Task: estimate the DFT (r2SCAN) result for SrZn4Ga3 (space group P4/mmm).
Answer: Drude plasma frequency 5.74 eV, square root of the mean-square Fermi velocity 8.69 ×10⁵ m/s, resistivity–mean free path product (ρλ) 13.6 ×10⁻¹⁶ Ω m², minimum unscreened plasma frequency 4.75 eV, Drude plasma energy (maximum over directions) 6.18 eV and figure of merit ρλ along the optimal transport axis 11.9 ×10⁻¹⁶ Ω m²

Q: What does DFT (r2SCAN) give for BaPt5Ga2 (space group Immm)?
A: The Drude plasma frequency is 4.20 eV, the square root of the mean-square Fermi velocity is 6.52 ×10⁵ m/s, the resistivity–mean free path product (ρλ) is 19.6 ×10⁻¹⁶ Ω m², the minimum unscreened plasma frequency is 3.55 eV, the Drude plasma energy (maximum over directions) is 4.53 eV and the figure of merit ρλ along the optimal transport axis is 17.3 ×10⁻¹⁶ Ω m².

Task: estimate the DFT (r2SCAN) result for CsCu3MnSe4 (space group P2_1/m).
Answer: Drude plasma frequency 1.00 eV, square root of the mean-square Fermi velocity 1.75 ×10⁵ m/s, resistivity–mean free path product (ρλ) 97.2 ×10⁻¹⁶ Ω m², minimum unscreened plasma frequency 0.60 eV, Drude plasma energy (maximum over directions) 1.33 eV and figure of merit ρλ along the optimal transport axis 61.5 ×10⁻¹⁶ Ω m²

Q: What does DFT (r2SCAN) give for Ca2Ag2Ga3 (space group C2/m)?
A: The Drude plasma frequency is 4.59 eV, the square root of the mean-square Fermi velocity is 6.56 ×10⁵ m/s, the resistivity–mean free path product (ρλ) is 16.8 ×10⁻¹⁶ Ω m², the minimum unscreened plasma frequency is 4.43 eV, the Drude plasma energy (maximum over directions) is 4.87 eV and the figure of merit ρλ along the optimal transport axis is 15.2 ×10⁻¹⁶ Ω m².

Q: What does DFT (r2SCAN) give for RhPdCu6 (space group P4/mmm)?
A: The Drude plasma frequency is 5.26 eV, the square root of the mean-square Fermi velocity is 4.56 ×10⁵ m/s, the resistivity–mean free path product (ρλ) is 9.36 ×10⁻¹⁶ Ω m², the minimum unscreened plasma frequency is 5.23 eV, the Drude plasma energy (maximum over directions) is 5.33 eV and the figure of merit ρλ along the optimal transport axis is 8.93 ×10⁻¹⁶ Ω m².

Task: estimate the DFT (r2SCAN) result for NiPt5Sb (space group P4/mmm).
Answer: Drude plasma frequency 4.04 eV, square root of the mean-square Fermi velocity 4.15 ×10⁵ m/s, resistivity–mean free path product (ρλ) 14.5 ×10⁻¹⁶ Ω m², minimum unscreened plasma frequency 4.03 eV, Drude plasma energy (maximum over directions) 4.06 eV and figure of merit ρλ along the optimal transport axis 14.3 ×10⁻¹⁶ Ω m²

Task: estimate the DFT (r2SCAN) result for Sr2Ag2Al3 (space group C2/m).
Answer: Drude plasma frequency 4.23 eV, square root of the mean-square Fermi velocity 6.28 ×10⁵ m/s, resistivity–mean free path product (ρλ) 19.5 ×10⁻¹⁶ Ω m², minimum unscreened plasma frequency 3.50 eV, Drude plasma energy (maximum over directions) 4.60 eV and figure of merit ρλ along the optimal transport axis 16.7 ×10⁻¹⁶ Ω m²

Task: estimate the DFT (r2SCAN) result for CrCoRh4Ga2 (space group P4/mmm).
Answer: Drude plasma frequency 2.59 eV, square root of the mean-square Fermi velocity 3.14 ×10⁵ m/s, resistivity–mean free path product (ρλ) 28.2 ×10⁻¹⁶ Ω m², minimum unscreened plasma frequency 2.57 eV, Drude plasma energy (maximum over directions) 2.60 eV and figure of merit ρλ along the optimal transport axis 27.2 ×10⁻¹⁶ Ω m²

Q: What does DFT (r2SCAN) give for La2MoN3 (space group Immm)?
A: The Drude plasma frequency is 3.44 eV, the square root of the mean-square Fermi velocity is 4.08 ×10⁵ m/s, the resistivity–mean free path product (ρλ) is 19.4 ×10⁻¹⁶ Ω m², the minimum unscreened plasma frequency is 2.22 eV, the Drude plasma energy (maximum over directions) is 4.28 eV and the figure of merit ρλ along the optimal transport axis is 14.2 ×10⁻¹⁶ Ω m².

Q: What does DFT (r2SCAN) give for Hf2TiNiPd3As4 (space group Pm)?
A: The Drude plasma frequency is 1.02 eV, the square root of the mean-square Fermi velocity is 2.30 ×10⁵ m/s, the resistivity–mean free path product (ρλ) is 123 ×10⁻¹⁶ Ω m², the minimum unscreened plasma frequency is 0.73 eV, the Drude plasma energy (maximum over directions) is 1.18 eV and the figure of merit ρλ along the optimal transport axis is 94.0 ×10⁻¹⁶ Ω m².

Task: estimate the DFT (r2SCAN) result for Ca2Sn3 (space group Cmce).
Answer: Drude plasma frequency 4.13 eV, square root of the mean-square Fermi velocity 6.67 ×10⁵ m/s, resistivity–mean free path product (ρλ) 21.0 ×10⁻¹⁶ Ω m², minimum unscreened plasma frequency 2.27 eV, Drude plasma energy (maximum over directions) 5.77 eV and figure of merit ρλ along the optimal transport axis 12.1 ×10⁻¹⁶ Ω m²

Task: estimate the DFT (r2SCAN) result for TiPtAl (space group P-62c).
Answer: Drude plasma frequency 1.46 eV, square root of the mean-square Fermi velocity 1.67 ×10⁵ m/s, resistivity–mean free path product (ρλ) 42.1 ×10⁻¹⁶ Ω m², minimum unscreened plasma frequency 1.11 eV, Drude plasma energy (maximum over directions) 1.97 eV and figure of merit ρλ along the optimal transport axis 26.5 ×10⁻¹⁶ Ω m²

Task: estimate the DFT (r2SCAN) result for Sc3MoRu4 (space group P4/mmm).
Answer: Drude plasma frequency 4.50 eV, square root of the mean-square Fermi velocity 5.60 ×10⁵ m/s, resistivity–mean free path product (ρλ) 14.8 ×10⁻¹⁶ Ω m², minimum unscreened plasma frequency 2.47 eV, Drude plasma energy (maximum over directions) 5.23 eV and figure of merit ρλ along the optimal transport axis 11.2 ×10⁻¹⁶ Ω m²

Q: What does DFT (r2SCAN) give for CaPdCu4 (space group F-43m)?
A: The Drude plasma frequency is 4.94 eV, the square root of the mean-square Fermi velocity is 7.16 ×10⁵ m/s and the resistivity–mean free path product (ρλ) is 14.6 ×10⁻¹⁶ Ω m².

Q: What does r2SCAN+U+rVV10 give for MnSbF2 (space group R-3m)?
A: The Drude plasma frequency is 6.38 eV, the square root of the mean-square Fermi velocity is 11.7 ×10⁵ m/s, the resistivity–mean free path product (ρλ) is 15.7 ×10⁻¹⁶ Ω m², the minimum unscreened plasma frequency is 0.19 eV, the Drude plasma energy (maximum over directions) is 7.82 eV and the figure of merit ρλ along the optimal transport axis is 10.5 ×10⁻¹⁶ Ω m².

Q: What does DFT (r2SCAN) give for TiNbPd6 (space group P4/mmm)?
A: The Drude plasma frequency is 3.23 eV, the square root of the mean-square Fermi velocity is 2.72 ×10⁵ m/s, the resistivity–mean free path product (ρλ) is 15.2 ×10⁻¹⁶ Ω m², the minimum unscreened plasma frequency is 3.22 eV, the Drude plasma energy (maximum over directions) is 3.24 eV and the figure of merit ρλ along the optimal transport axis is 14.3 ×10⁻¹⁶ Ω m².

Task: estimate the DFT (r2SCAN) result for LaCoRu (space group Imma).
Answer: Drude plasma frequency 3.31 eV, square root of the mean-square Fermi velocity 3.51 ×10⁵ m/s, resistivity–mean free path product (ρλ) 17.1 ×10⁻¹⁶ Ω m², minimum unscreened plasma frequency 2.68 eV, Drude plasma energy (maximum over directions) 3.67 eV and figure of merit ρλ along the optimal transport axis 14.2 ×10⁻¹⁶ Ω m²

Task: estimate the DFT (r2SCAN) result for Sr2TiPd3Sb4 (space group P-4m2).
Answer: Drude plasma frequency 3.08 eV, square root of the mean-square Fermi velocity 5.18 ×10⁵ m/s, resistivity–mean free path product (ρλ) 31.4 ×10⁻¹⁶ Ω m², minimum unscreened plasma frequency 0.26 eV, Drude plasma energy (maximum over directions) 3.76 eV and figure of merit ρλ along the optimal transport axis 21.0 ×10⁻¹⁶ Ω m²

Q: What does DFT (r2SCAN) give for Zr3TiCo8 (space group R3m)?
A: The Drude plasma frequency is 2.86 eV, the square root of the mean-square Fermi velocity is 2.72 ×10⁵ m/s, the resistivity–mean free path product (ρλ) is 17.9 ×10⁻¹⁶ Ω m², the minimum unscreened plasma frequency is 2.69 eV, the Drude plasma energy (maximum over directions) is 2.95 eV and the figure of merit ρλ along the optimal transport axis is 16.9 ×10⁻¹⁶ Ω m².

Q: What does DFT (r2SCAN) give for Ba9In3O2 (space group P-3m1)?
A: The Drude plasma frequency is 2.10 eV, the square root of the mean-square Fermi velocity is 2.52 ×10⁵ m/s, the resistivity–mean free path product (ρλ) is 30.7 ×10⁻¹⁶ Ω m², the minimum unscreened plasma frequency is 2.00 eV, the Drude plasma energy (maximum over directions) is 2.14 eV and the figure of merit ρλ along the optimal transport axis is 29.5 ×10⁻¹⁶ Ω m².

Q: What does DFT (r2SCAN) give for TbCu4Au (space group F-43m)?
A: The Drude plasma frequency is 3.31 eV, the square root of the mean-square Fermi velocity is 3.54 ×10⁵ m/s and the resistivity–mean free path product (ρλ) is 19.2 ×10⁻¹⁶ Ω m².

Task: estimate the DFT (r2SCAN) result for Ca6Zn2N (space group Fm-3m).
Answer: Drude plasma frequency 3.51 eV, square root of the mean-square Fermi velocity 4.64 ×10⁵ m/s, resistivity–mean free path product (ρλ) 19.6 ×10⁻¹⁶ Ω m² and transport spin polarization P_t -16 %

Q: What does r2SCAN+rVV10 give for Ba3Zn2Bi2Sb2 (space group C2/m)?
A: The Drude plasma frequency is 1.36 eV, the square root of the mean-square Fermi velocity is 3.78 ×10⁵ m/s, the resistivity–mean free path product (ρλ) is 107 ×10⁻¹⁶ Ω m², the minimum unscreened plasma frequency is 0.47 eV, the Drude plasma energy (maximum over directions) is 1.81 eV and the figure of merit ρλ along the optimal transport axis is 64.1 ×10⁻¹⁶ Ω m².

Q: What does DFT (r2SCAN) give for K3MnCr2Se6 (space group C2/m)?
A: The Drude plasma frequency is 0.49 eV, the square root of the mean-square Fermi velocity is 1.00 ×10⁵ m/s, the resistivity–mean free path product (ρλ) is 220 ×10⁻¹⁶ Ω m², the minimum unscreened plasma frequency is 0.43 eV, the Drude plasma energy (maximum over directions) is 0.58 eV and the figure of merit ρλ along the optimal transport axis is 178 ×10⁻¹⁶ Ω m².